phenacite (beryllium silicate), (011̄2) surface plane / r2SCAN / specific surface energy: 1.43 J/m2